With GGA-PBEsol, we obtain for SrPb₂Te₃ [P3̄m1] a volume per atom of 34 Å³ per atom.
With r²SCAN, we obtain for NaAuSe [Cmme] a volume per atom of 26 Å³ per atom.
Calculations on Al₃Se₂ [R3̄m] with BEEF-vdW yield a volume per atom of 21 Å³ per atom.
Calculations on Ba₂LaAcO₄Cl₂ [Amm2] with r²SCAN yield a volume per atom of 24 Å³ per atom.